Calculated properties

Q: What does transition-state theory on HSE06-D3(BJ)//r2SCAN+rVV10 give for (diisopropylamino)silane adsorbed on methylated amorphous SiO2 (a model of SiOCH), with 2.8 Si-CH3 and 1.4 OH per nm² (1.45 nm² cell, gas at 10 Pa) (remark: not checked against measurements; one patch of a glass that a learned potential made; the slab may have a lower form)?
A: The log10 of the equilibrium fractional coverage by the intact molecule at 250 °C, ignoring reactions is -7.7.